Ag$_2$CuNiAu$_4$Sn$_4$ [C2/m, monoclinic] was studied in DFT (PBE), where its mean Cu–neighbor distance (12 nearest neighbors) equals 2.882 angstrom and its mean Ni–neighbor distance (12 nearest neighbors) equals 2.876 angstrom.

PbGeSSe (100) [Pmn2$_1$, orthorhombic] (8.0 Å film) was studied in DFT (PBEsol), where its surface energy equals 0.28 J m-2.

Within DFT (PBEsol), Pb$_3$CdS$_4$ (11$\bar{2}$0) [R$\bar{3}$m, rhombohedral] (6.1 Å film) is found to have an electron affinity of 4.40 eV.

Within DFT (r2SCAN), $\mathrm{Bi_{Sn}}$ in ordered Sn$_{0.125}$Si$_{0.875}$ [Amm2, orthorhombic] (1 in 4) is found to have a lattice parameter a of 3.933 angstrom, a b-axis lattice constant of 7.947 angstrom, a c of 11.16 angstrom, a mean dopant–neighbour distance over the 4 closest atoms of 2.629 angstrom and a volumetric strain based on volume per atom of 0.316 %.

Si$_2$CSn [Pmn2$_1$, orthorhombic] was studied in DFT (PBE), where its directionally averaged hole effective mass (harmonic mean) equals 0.215 mₑ, its G$_{VRH}$ equals 70.22 GPa, its E$_{VRH}$ equals 170.6 GPa and its highest phonon frequency at q = 0 for the cell used in the calculation equals 713.1 cm^-1.

Within WC, a film with its surfaces parallel to the (100) planes of Zr$_3$Si$_2$ (about 11 Å thick, with As for the outermost Si) is found to have a N(E) within ~0.2 eV of E$_F$ of 1.002 states/eV per atom.

Ge$_2$SiC (11$\bar{2}$0) [R3m, rhombohedral] (5.3 Å film) was studied in DFT-LDA, where its work function φ equals 4.68 eV.

Neutral $\mathrm{As_{i}}$ in ordered InSb$_{0.75}$As$_{0.25}$ [P$\bar{4}$3m, cubic] (32-atom cell, from the pure elements) was studied in DFT-LDA (remark: doubtful: it includes the strain energy of another functional's geometry), where its formation energy equals 1.55 eV.